Crystal, Symmetry, System, Method, Lattice thermal conductivity within one 100 nm grain (a) [W/(m K)], Lattice thermal conductivity within one 100 nm grain (b) [W/(m K)], Lattice thermal conductivity within one 100 nm grain (c) [W/(m K)]
CaBa5Te6, #12, at 300 K, r2SCAN+rVV10, 2.5, 2.2, 2.5
ZnMgGeO4, #91, at 300 K, DFT-r2SCAN, 7.7, 7.7, 8.6
Fe3OF5, C2/m, at 600 K, r2SCAN+U, 3.1, 2.7, 3.0
MnCrAsO6, P42nm, at 300 K, r2SCAN+U, 19, 19, 22
Sn2ZnCdSb4, #82, at 300 K, r2SCAN+rVV10, 3.2, 3.2, 2.8
BiYCaSe4, #10, at 300 K, r2SCAN+rVV10, 2.2, 3.2, 1.7
Ga2AuCuO4, #187, at 600 K, DFT-r2SCAN, 6.0, 6.0, 5.0
CuY2B4O10, #14, at 600 K, DFT-r2SCAN, 3.1, 3.3, 4.9